Simulation summary

At the HISS level, C on Si's site near the interface of SiO2 on 4H-SiC(11-20) (2.1 Å into the amorphous SiO2 from interface 2, at a site bonded to 4 O) (remark: one site in one model; shallow levels aren't counted; includes a wider rearrangement of the stack; its rebonding leaves an atom further out short of a bond; involves a charge that breaks a bond of the interface's own; its depth differs with its charge) shows a thermodynamically stable charge state with EF at the 4H-SiC valence band maximum of 2 e and a stable charge state at the CBM of 4H-SiC of -2 e.
At the B3LYP-D4/C-PCM level, the second transition state in the aqueous cleavage of the Si-H bond of Si(SiH3)3-H (a cluster model of silicon) by OH⁻ (1 further explicit water, etchant at 1 mol/L, associative path; at this point: Si-H breaks and H transfer) shows a distance between the central Si and the leaving H of 2.459 Å and an abs(ν_imag) of 193 cm^-1.